{"formula": "ZrTiSe4", "sg": "P2/m, no. 10", "case": "ruthenium atom occupying a titanium lattice site, 1-in-4 replacement", "xc": "r2SCAN", "remark": "doubtful: it includes the strain energy of another functional's geometry", "ΔE_sub [eV]": 3.6}
{"formula": "MgRhSb", "sg": "F-43m", "case": "(110) surface, 10.9 Å film", "xc": "HSE06", "work function [eV]": 4.2}
{"formula": "Nb2VW9", "sg": "Immm, no. 71", "xc": "PET-OMAD-S (machine-learned potential)", "bulk modulus [GPa]": 261}
{"formula": "InBiO4", "sg": "P2/c, no. 13", "case": "neutral indium antisite on the bismuth site, cell size N_atoms = 24", "xc": "r2SCAN", "total spin magnetic moment of the cell [μ_B]": 2, "largest on-site spin moment [μ_B]": 0.739}
{"formula": "MgBe3Te4", "sg": "P-43m, no. 215", "xc": "r²SCAN+rVV10", "electron effective mass [m_e]": 0.41}
{"formula": "Zr2TaNbNi4Ge8", "sg": "I4mm, no. 107", "xc": "r2SCAN", "volume per atom [A^3/atom]": 15}
{"formula": "CaIr2O6", "sg": "P-31m", "case": "(10-11) surface, 9.9 Å film", "xc": "r2SCAN", "remark": "doubtful", "surface formation energy [J/m2]": 0.9}
{"formula": "Co2PtSi2", "case": "(100) film, about 13 Å thick (on the ordered crystal's own axes), with Ru for the outermost Co", "xc": "OFR2", "work function [eV]": 4.5}
{"formula": "NbW4Mo2(010)", "sg": "Fmm2, no. 42", "case": "8.9 Å thin film", "xc": "HSE06", "DOS near EF (about ±0.2 eV) [states/eV per atom]": 0.585}
{"formula": "zinc-blende BeS", "sg": "F-43m", "case": "Bi substituting for Be, 12.5% Bi", "xc": "HSE06", "remark": "doubtful", "total spin magnetic moment of the cell [μ_B]": 0.333, "largest on-site spin moment [μ_B]": 0.049}
{"formula": "Ru4Co", "case": "(0001) slab, ≈11-Å-thick layer, film plane {111} in the underlying cubic frame, outermost Ru exchanged for Cu", "xc": "MS-B86bl", "remark": "doubtful", "work function [eV]": 4.7}
{"formula": "RbHgBiBr6", "sg": "P312", "xc": "MACE-MPA-0+D3(BJ) (machine-learned potential)", "enthalpy of formation [eV/atom]": -1.2}
{"formula": "MnCr2Se4", "sg": "P-1", "case": "neutral Se interstitial, 28-atom cell", "xc": "optPBE-vdW", "remark": "doubtful", "total spin magnetic moment of the cell [μ_B]": 0.451, "largest on-site spin moment [μ_B]": 3.762}
{"formula": "VTlF2", "case": "(11-20) slab, ~10 Å thick, indexed on the ordered crystal's axes, outermost Tl replaced by Ga", "xc": "HSE06", "computed band-gap energy [eV]": 0.0}
{"formula": "Rb2MgMnF6", "sg": "P4/mmm, no. 123", "xc": "RS-DDH", "remark": "not the ground state", "computed band-gap energy [eV]": 7.6}
{"formula": "Hf2MnPd9", "sg": "P4/mmm, no. 123", "xc": "r2SCAN", "cell parameter a [angstrom]": 3.968, "lattice parameter c [angstrom]": 11.82}